First-principles data

r²SCAN predicts that Fe2CoPt (I-4m2) has a density of states N(E) averaged over approximately EF ± 0.4 eV of 0.742 states/eV per atom, a spin polarisation of the electronic states near the Fermi level of -64.83 % and a highest spin moment of any atom of 3.119 Bohr magnetons. mBEEF gives YSc3Rh4Te4 (P-43m, no. 215) a ΔHf of -1.24 eV/atom. r2SCAN+D4 predicts that the (1 0 0) facet of ordered CdSe0.5Te0.5 (P4/nmm, no. 129) (d_slab = 8.3 Å) has a conduction band minimum below the vacuum level of 3.75 eV. r²SCAN gives Ba2ZnSi3 (Fmmm, no. 69) a density of states N(E) averaged over approximately EF ± 0.4 eV of 0.391 states/eV per atom. r²SCAN gives ordered CaPd2Sn0.5Ge1.5 (C222, no. 21) a cell length a of 6.067 Å, a unit-cell parameter b of 6.075 Å and a c lattice constant of 10.61 Å. HISS gives the (001) surface of VPt5Ni6 (Immm) (11.3 Å film) a calculated energy gap of 0.00 eV. PBEsol gives the (11-20) facet of ordered Ga0.5Al0.5Bi (R3m, no. 160) (d_slab = 6.7 Å) a calculated energy gap of 0.00 eV. PET-OMat-S (machine-learned potential) gives TiNbSb (P4/nmm, no. 129) a lowest zone-center optical phonon frequency (negative if imaginary) of 96.10 cm-1.